| compound | symmetry | system | method | remark | result |
|---|---|---|---|---|---|
| Sr4Zn4BiAs3F4 | I4mm | - | r2SCAN+D3(BJ) | doubtful: it includes the strain energy of another functional's geometry | mixing energy relative to SrZnBiF and SrZnAsF in the P4/nmm structure 14.54 meV per atom |
| BaSrPd2P2 | P-3m1 | As substitutional on P, 1 in 8 | MACE-MPA-0 (machine-learned potential) | - | substitution energy E_sub 0.05 eV |
| As2SSe2 | C2/m | Sb substituting for Se (3-fold site), 1 in 12 | PET-OMat-S+D3(BJ) (machine-learned potential) | - | substitution energy E_sub 0.87 eV |
| pyrite-type palladium dinitride | Pa-3 | Cr substitutional on Pd, 1 in 16 | M06-SX | doubtful: the moment doesn't fit the electron count, so bands are partly filled on this k-mesh | theoretical E_LUMO − E_HOMO 0.000 eV; net μ_spin per cell 3 μB; largest atomic spin magnetic moment 3.375 μB |
| Cs4AuBr3 | Cmmm | neutral missing Au atom, 32-atom cell, from the pure elements | r2SCAN+D3(BJ)-ATM | - | formation enthalpy 0.71 eV |
| ZnTiN2 | Pna21 | V substituting for Ti, 1 in 8 | mBEEF | - | net μ_spin per cell 1 μB; largest atomic spin magnetic moment 0.955 μB |
| CoNi5Al9 | R3 | - | GGA-PBEsol | - | mean atomic volume 13.5 Å³ per atom |
| Cu3AsTe4 | Pmn21 | - | PET-OMat-S (machine-learned potential) | - | formation energy per atom -0.04 eV per atom |